Computed values

compound & symmetry & method & r2SCAN VBM valley splitting [meV] \\
\hline
orthorhombic Hf$_{2}$Ca$_{2}$SrO$_{7}$ & Cmc2$_{1}$, orthorhombic & r2SCAN with spin-orbit coupling & 10 \\